DFT results

r²SCAN predicts that Ir incorporated on the Al sublattice (Ir_Al) in alpha-aluminium oxide (N↑ − N↓ equivalent to 1 μB at q = -1 and 2 μB at q = -2) (remark: one charge is never the lowest (negative U); the spin is unsure; from an extrapolated curve; such values missed their lab check) has a Franck–Condon shift d_FC in charge state -2, from the geometry of charge state -1 of 1.77 eV and a Huang–Rhys factor in charge state -2, starting from the geometry of charge state -1 of 44.
HSE06 (partly with r²SCAN force constants) + T-matrix and Boltzmann transport predicts that a vacancy on P's site in zinc-blende InP (F-43m) (charge +1, no free-carrier scattering, 1e20 defects/cm³) (remark: the same calculation in r2SCAN missed its lab check on dopants that give free carriers; the defect's scattering is probably a little low; a lower structure may have been missed; this charge state may not be the stable one) has a thermal conductivity (lattice part, 200 K) of 19.9 W m-1 K-1, a thermal conductivity (lattice part, 400 K) of 12.6 W m-1 K-1 and a thermal conductivity (lattice part, 600 K) of 9.41 W m-1 K-1.
r²SCAN-D4//ωB97X-D3(BJ) predicts that the gas-phase dissociative electron attachment e⁻ + WHCl → WCl⁻ + H (remark: not checked against measurements) has a thermodynamic energy threshold E_thr at 0 K of 1.67 eV.
ωB97X-D3(BJ) predicts that gaseous SnH(NMe2)⁻ (doublet, anion of: (dimethylamido)hydridotin) has a Sn–H interatomic distance (central atom to ligand) of 1.799 Å, an internuclear separation R(Sn–N) of 2.124 Å and an angle H-Sn-N of 92 deg.